Simulation summary

Hf₃MgCN₃ (Pm3̄m) by r2SCAN, for the best-conducting or the mean polarisation → energy of the lowest plasmon for the best-conducting or the mean polarisation 1.68 eV
antifluorite Rh₂P, wavelength: 248, thickness: 10 by r2SCAN, for the best-conducting or the mean polarisation (remark: above a zero of ε1 at 1.85 eV that is too damped to count) → energy of the lowest plasmon for the best-conducting or the mean polarisation 21.97 eV
TiHfSc₄N₆ (C2/m) by r2SCAN, for the best-conducting or the mean polarisation (remark: above a zero of ε1 at 1.93 eV that is too damped to count) → energy of the lowest plasmon for the best-conducting or the mean polarisation 14.16 eV
YB₂C₂ (P4/mbm) by r2SCAN, for the best-conducting or the mean polarisation → energy of the lowest plasmon for the best-conducting or the mean polarisation 1.65 eV
LiZnGa (P63/mmc) by r2SCAN, for the best-conducting or the mean polarisation → energy of the lowest plasmon for the best-conducting or the mean polarisation 12.82 eV
AlNiSi (P4/nmm) by r2SCAN, for the best-conducting or the mean polarisation → energy of the lowest plasmon for the best-conducting or the mean polarisation 1.97 eV
Ta₃SiC (Cmcm) by r2SCAN, for the best-conducting or the mean polarisation (remark: above a zero of ε1 at 1.30 eV that is too damped to count) → energy of the lowest plasmon for the best-conducting or the mean polarisation 21.51 eV
Ti₄AlN₅ (I4/mmm) by r2SCAN, for the best-conducting or the mean polarisation (remark: above a zero of ε1 at 2.64 eV that is too damped to count) → energy of the lowest plasmon for the best-conducting or the mean polarisation 12.65 eV
Al₅Ni₂Te₂ (P3̄m1) by r2SCAN, for the best-conducting or the mean polarisation (remark: above a zero of ε1 at 1.39 eV that is too damped to count) → energy of the lowest plasmon for the best-conducting or the mean polarisation 16.75 eV
YSiI (P3̄m1) by r2SCAN, for the best-conducting or the mean polarisation (remark: above a zero of ε1 at 2.38 eV that is too damped to count) → energy of the lowest plasmon for the best-conducting or the mean polarisation 16.09 eV
Tc₂Zr₁₃ (I4/m) by r2SCAN, for the best-conducting or the mean polarisation (remark: above a zero of ε1 at 1.94 eV that is too damped to count) → energy of the lowest plasmon for the best-conducting or the mean polarisation 16.64 eV
Al₄Cu₂Li (R3̄m) by r2SCAN, for the best-conducting or the mean polarisation (remark: above a zero of ε1 at 1.47 eV that is too damped to count) → energy of the lowest plasmon for the best-conducting or the mean polarisation 15.83 eV
CuMgS2 (R3m) by r2SCAN, for the best-conducting or the mean polarisation → energy of the lowest plasmon for the best-conducting or the mean polarisation 2.16 eV
Li₂B (R3m) by r2SCAN+rVV10, for the best-conducting or the mean polarisation → energy of the lowest plasmon for the best-conducting or the mean polarisation 5.98 eV
Hf₅Lu₂N₈ (I4/mmm) by r2SCAN, for the best-conducting or the mean polarisation → energy of the lowest plasmon for the best-conducting or the mean polarisation 1.79 eV
Mg2Cu2SnGe (P-4m2) by r2SCAN+rVV10, for the best-conducting or the mean polarisation → energy of the lowest plasmon for the best-conducting or the mean polarisation 2.15 eV